First-principles data

CuH4GaO4 (space group P2/m)
functional: PBE+D3
theoretical band gap: 0.00 eV

SnPI (space group Cm, no. 8)
functional: HSE06@PBE
theoretical band gap: 0.96 eV

Pb₂F₂ClBr (space group P4mm, no. 99), +1.5% axial strain in the [100] direction
functional: HSE
theoretical band gap: 4.06 eV

MgGe2ZrO5 (space group P3m1), +1.5% biaxial strain in the (0001) plane, other dimensions held
functional: r²SCAN
theoretical band gap: 1.33 eV